Calculated properties

formula  system  functional  remark  result
a-Al2O3/a-SiO2 stack  Al atom (bonded to 4 O at 1.76 to 1.81 Å; 2.6 Å from the defect's centre; 3.3 Å into the amorphous Al2O3 from the interface) at an O vacancy (charge +2; 5.2 Å into the amorphous Al2O3 from the interface) in a stack  HSE06 ΔSCF  atoms' shifts narrowly missed their lab check; one small model of the interface; includes a wider rearrangement of the stack; the frozen core made Al's shifts 12% off in test molecules  aluminum 2p binding energy minus its average over the interior of the amorphous Al2O3 lacking the defect 0.88 eV
reaction Al(N(CH3)3)* → Al* + N(CH3)3* on Rh(111) precovered with 9.9 AlCl per nm²  slab cell with a surface area of 1.01 nm²  r2SCAN+rVV10//rev-vdW-DF2  this method puts whole depositions too far uphill; the surface itself rearranges; the layer rearranges into a higher form than its reference, and a lower one may exist; an adsorbed state may be short-lived; the slab's lower magnetic state isn't used  reaction energy with each species adsorbed separately -0.51 eV
initially clean buckled-dimer Si(100)-p(2×2) with 13.5 F atoms added per nm²  one impact of a neutral 15 eV Ar atom, normal incidence, impact parameter 0.72 Å to F (1.0 Å above the top) and 1.81 Å to Si (0.2 Å below the top), slab at 0 K  PBEsol molecular dynamics  not checked against measurements; one trajectory, not a mean  number of ruptured slab bonds left unhealed between the remaining atoms after relaxation 3; number of bonds created between the surviving slab atoms after relaxation 3
chlorinated rutile TiO2(110), with 2.6 terminal Cl and 2.6 bridging Cl per nm²  recoil ejection of O from the surface, single trajectory, O bonded to 2 Ti atoms of the slab and 1.26 Å lower than the highest atom, given 8.582 eV of kinetic energy along the outward normal, 1.15 nm² supercell, T = 0 K  r2SCAN molecular dynamics  -  mag. moment on the O (atomic spheres, 5.53 fs) 0.00 μB; mag. moment on the O (atomic spheres, 12.59 fs) 0.84 μB; mag. moment on the O (atomic spheres, 22.21 fs) 1.02 μB; mag. moment on the O (atomic spheres, 33.07 fs) 1.23 μB; mag. moment on the O (atomic spheres, 50.27 fs) 1.42 μB